Compound	System	Theory	Remark	Interatomic distance from Br averaged over its first nearest neighbors (1NN) [angstrom]	Distance of Br from the ideal lattice position [angstrom]	Average first-shell distance around the replaced atom in the undoped lattice [angstrom]
substitutionally doped 2H-MoS2 (P63/mmc, Br on S, site fraction 6.25%, N_Br = 2.3×10²¹ cm⁻³)	bulk layered crystal, periodic array of neutral dopants, at the undoped r2SCAN+rVV10 lattice, site symmetry 3m	r2SCAN+rVV10	not checked against measurements	2.643	0.27	2.405